Simulation summary

DFT-HSE06 run on rhombohedral BaSrCaTeO6 (No. 146) finished: net spin moment = 0.00 μ_B/atom
DFT-HSE06 run on monoclinic Cu3Hg2Be2In2AlTe10 (No. 5) finished: net spin moment = 0.00 μ_B/atom
r²SCAN+rVV10 run on monoclinic TlNbO3 (No. 14) finished: net spin moment = 0.00 μ_B/atom
r²SCANh run on monoclinic ordered Cs0.5Na0.5Sn0.25Si2.75As2.5P0.5 (No. 6) finished: net spin moment = 0.00 μ_B/atom